DFT results

Crystal  Symmetry  Functional  Remark  Result
P4/mbm Hf3Si2(100) on P42/nmc ZrO2(001)  -  r2SCAN+rVV10  this method failed a lab check: work of separation  ideal work of separation 2.19 J m-2
MoSi$_2$/AlAs (001) contact  -  r²SCAN  -  interfacial energy 2.19 J m-2
(113)-oriented tetragonal ZrCuGe$_2$ surface  P4/nmm, tetragonal  r²SCAN  -  surface formation energy 1.52 J m-2
cubic ZrRu (110)/tetragonal SrWO$_4$ (001)  -  r2SCAN+rVV10  this method failed a lab check: work of separation  ideal work of separation 1.44 J m-2
GaN–a-B$_{0.9}$Ti$_{0.1}$O$_{1.55}$ interface  -  dielectric-dependent PBE0  a learned potential made the glass  calculated insulator band gap 8.67 eV
Fm-3m GeTe(100) on R-3m LiRhO2(10-14)  -  r2SCAN+rVV10  -  ideal work of separation 1.42 J m-2; minimum atom–atom distance between film and substrate 1.93 Å; dipole-induced potential shift at the interface 0.102 eV
cubic Cs$_2$PbCl$_6$ (100)/tetragonal Ca$_4$Sb$_2$O (001)  -  r2SCAN+rVV10  -  ideal work of separation 0.274 J m-2; minimum atom–atom distance between film and substrate 2.63 Å; dipole-induced potential shift at the interface 0.684 eV
AlAs/Al0.75Ga0.25P0.6875Sb0.3125 on GaAs(110)  -  HSE06 + SOC  -  conduction band offset (second layer relative to the first layer) -0.0516 eV; valence band offset (first layer relative to the second layer) -0.457 eV; calculated E$_g$(first layer) 1.97 eV; calculated E$_g$(second layer) 1.46 eV
CsCl-type PrHg (110)/cubic RbF (100)  -  r2SCAN+rVV10  -  minimum atom–atom distance between film and substrate 2.41 Å; dipole-induced potential shift at the interface 3.47 eV
P21/m PbTi3O7(100) on Cmcm Ta3N5(001)  -  r2SCAN+rVV10  -  ideal work of separation 1.60 J m-2; minimum atom–atom distance between film and substrate 2.03 Å; dipole-induced potential shift at the interface -1.64 eV
P-3m1 HfS2(0001) on P-3m1 CaZn2As2(0001)  -  r2SCAN+rVV10 with HSE06 band edges  -  valence band offset (film relative to the substrate) -1.51 eV; conduction band offset (film relative to the substrate) -0.875 eV
fcc Ag (111)/cubic BeS (110)  -  r2SCAN+rVV10  this method failed a lab check: work of separation  ideal work of separation 0.502 J m-2
Sb (0001) bonded to rock salt-structured CaO (001)  -  r2SCAN+rVV10 with HSE06 band edges  -  E$_c$ − E$_F$ at the interface 3.98 eV
Mg$_3$Pt/a-Al$_2$O$_3$ interface  -  r²SCAN  a learned potential made the glass; this method failed a lab check: effective work function on HfO₂  EWF 3.44 eV
Pnma LaYO3(100) on Immm RbO(001)  -  r2SCAN+rVV10 with HSE06 band edges  -  valence band offset (film relative to the substrate) -3.38 eV; conduction band offset (film relative to the substrate) -0.527 eV
bcc Nb (110)/rhombohedral Bi$_2$Se$_3$ (0001)  -  r2SCAN+rVV10  this method failed a lab check: work of separation  ideal work of separation 2.64 J m-2